{"compound": "α-cristobalite SiO₂(101) surface with 4.9 single silanol groups per nm²", "system": "surface O atom (bonded to Si, and to Zr of the adsorbate; 0.3 Å below the adsorbate-free surface's top heavy atom) beside the adsorbed product of the step O-Zr(NMe2)3* + NH3 → O-Zr(NH2)(NMe2)2* + HNMe2 (earlier: Zr(NMe2)4 binds at O-H and loses NMe2 as HNMe2), adsorbate coverage of 0.61 per nm²", "method": "r²SCAN on r²SCAN+rVV10 geometries", "remark": "the product may have lower forms", "ground-state QTAIM charge of O [e]": -1.50, "Q_Bader of O (final state, incl. core-hole charge) [e]": -0.85}
{"compound": "monoclinic HfO₂", "system": "substitutional zirconium on the hafnium site, defect charge of 0", "method": "DFT (r2SCAN)", "Bader atomic charge at a single O site (distance to defect centre: 2.0 Å) [e]": -1.30, "Bader atomic charge at a single O site (distance to defect centre: 2.1 Å) [e]": -1.30, "2-atom average QTAIM charge for the lower-valued of 2 kinds of O site 2.2 Å from the defect centre [e]": -1.35, "partial charge q from Bader analysis of one O atom 2.2 Å away from the defect center, the higher in signed value of 2 types there [e]": -1.29, "mean QTAIM charge q(O) of 2 atoms 2.3 Å from the centre of the defect [e]": -1.35, "Bader atomic charge at a single Hf site (distance to defect centre: 3.3 Å) [e]": 2.65}
{"compound": "α-Al₂O₃", "space_group": "R-3c", "system": "hafnium–hydrogen defect pair (Hf_Al–Hᵢ), defect charge of 0", "method": "DFT (r2SCAN)", "mean QTAIM charge q(O) of 3 atoms 1.9 Å from the centre of the defect [e]": -1.55, "Bader atomic charge at a single Al site (distance to defect centre: 2.6 Å) [e]": 2.51, "mean QTAIM charge q(O) of 3 atoms 2.7 Å from the centre of the defect [e]": -1.67, "mean QTAIM charge q(O) of 3 atoms 2.9 Å from the centre of the defect [e]": -1.60, "Bader atomic charge at a single Al site (distance to defect centre: 2.9 Å) [e]": 2.51, "mean QTAIM charge q(Al) of 3 atoms 3.0 Å from the centre of the defect [e]": 2.51}